Simulation summary

Calculations on zirconium at the Σ9 (114)[1-10] symmetric tilt grain boundary in bcc molybdenum (replacing the most tightly squeezed molybdenum atom, one solute atom for every 0.84 nm²) with r2SCAN (remark: this method missed its lab check) yield a segregation energy relative to a substitutional site in bulk Mo (negative = favorable segregation) of 0.81 eV.